{"formula": "adsorbate-free Ru (0001) facet", "case": "surface Ru atom (bonded to H and 9 Ru, and to Si of the adsorbate; 0.1 Å above the adsorbate-free surface's top heavy atom) beside reacted SiH(NMe2)3 (split into C6H18N3Si (on Ru) and H (on Ru)), adsorption density 0.99 nm⁻²", "xc": "r2SCAN+rVV10", "remark": "other products may be lower", "bond length d(Ru-H) [Å]": 1.80, "lower end of the Ru–Ru bond-length range [Å]": 2.64, "largest bonded Ru–Ru distance [Å]": 2.76, "surface–adsorbate Ru–Si bond length [Å]": 2.36}